Task: estimate the BEEF-vdW on rescaled rev-vdW-DF2 geometries result for chlorine interstitial in the subsurface region of Rh(111) (1.8 Cl atoms/nm², most stable site 2.15 to 4.3 Å deep) (remark: the same calculation in rev-vdW-DF2 missed its lab check on pure metals; metastable, as a structure with a displaced host atom lies over 1 eV lower).
Answer: absorption energy of chlorine with respect to gaseous HCl minus half a molecule of H$_2$ (negative values are exothermic) 6.07 eV and energy difference ΔE with respect to Cl at the surface adsorption site 7.16 eV

Task: estimate the RPBE on rescaled rev-vdW-DF2 geometries result for a subsurface O interstitial in NiSi(010) (Ni/Si termination) (axes b < a < c, 1.7 O atoms/nm², most stable site 2.15 to 4.3 Å deep) (remark: the same calculation in rev-vdW-DF2 missed its lab check on pure metals; metastable, as a structure with a displaced host atom lies lower).
Answer: E$_{abs}$(O) relative to gas-phase H$_2$O minus H$_2$ (negative = energetically favorable) 2.63 eV and energy difference ΔE with respect to O at the surface adsorption site 3.47 eV

Task: estimate the r2SCAN+rVV10 on rescaled rev-vdW-DF2 geometries result for subsurface Si_i below the stepped Mo(321) surface (1.8 Si atoms/nm², most stable site 2.15 to 4.3 Å deep) (remark: the same calculation in rev-vdW-DF2 missed its lab check on pure metals; metastable, as a structure with a displaced host atom lies over 1 eV lower).
Answer: absorption energy (Si taken from solid Si, negative if exothermic) 5.46 eV and energy difference ΔE with respect to Si at the surface adsorption site 7.13 eV